TiCoCu in I4mm, (001) plane strained biaxially by +2.4% by GGA-PBEsol (remark: doubtful) → energy relative to the unstrained structure 10.42 meV atom⁻¹